| Formula | Space group | System | Method | Integrated spin density summed over all Au sites [electrons] | Integrated spin density summed over all O sites [electrons] | Integrated spin density summed over all Si sites [electrons] |
|---|---|---|---|---|---|---|
| diamond cubic Si | Fd-3m | complex of a substitutional gold atom and the oxygen interstitial, q = 0, S = 1/2, approximate Cs symmetry | PBEsol on HSE06 geometries | 0.14 | 0.00 | 0.86 |